Q: What does r2SCAN+rVV10 give for the reaction acetone → C3H5O* + H* (by C-H scission) on Mo (110), bare (1.12 nm² cell)?
A: The Bader charge of the reacting C atom at the transition state is -0.15 e and the Bader charge of the reacting H atom at the transition state is -0.22 e.

Q: What does DD-PBE0 on HSE06 geometries give for the oxygen–oxygen complex (O_i–O_i) in 4H-carborundum (4H polytype, charge +1, spin 1/2, about Cs symmetry, nucleus: Si with 1 O at 1.71 Å and 3 C at 1.84 to 1.86 Å, 2.53 Å from the atom with the most spin) (remark: this charge is never the stable one; the isotropic part lacks core polarization)?
A: The isotropic ²⁹Si hyperfine coupling a is -31.5 MHz and the axial ²⁹Si hyperfine coupling b (A∥ = a + 2b) is -0.90 MHz.

Task: estimate the one-shot HSE06 on r2SCAN+rVV10 orbitals and geometries result for a free-standing (111) film of 5 cation layers cut from cubic P-43m HfO2 (at -4.5% biaxial strain, bare, held to its symmetry) (remark: not checked against measurements; keeps its phase only while its symmetry is held).
Answer: surface energy (mean of both faces, relative to the equally strained crystal) 0.70 J/m² and energy relative to the bulk monoclinic (P21/c) phase without strain 462.0 meV per cation

Task: estimate the RPBE//rev-vdW-DF2 result for Al(CH3) on the (110) surface of tungsten (remark: the same calculation in rev-vdW-DF2 missed its lab check).
Answer: formation energy (against Al(s), CH4(g) and H2(g)) -0.53 eV